{"formula": "a-InGaZnO4 (cooling rate 3 K/ps)", "case": "O atom (neighbours Ga at 1.91 Å (which has 5 O), In at 2.07 Å (5 O), In at 2.12 Å (5 O); 2.42 Å from the defect) at an O vacancy (charge +2; the missing O was bonded to 3 In and 1 Zn; nearest metals In at 2.2 Å, In at 2.3 Å, In at 2.6 Å, Zn at 2.7 Å and Ga at 3.1 Å)", "xc": "r2SCAN with a full core hole", "remark": "such values missed their lab check; a learned potential made the glass", "shift of the onset of the O K-edge absorption (relative to the same atom without the defect) [eV]": -0.21, "shift of the centroid of the O K-edge absorption (relative to the same atom without the defect) [eV]": -0.22}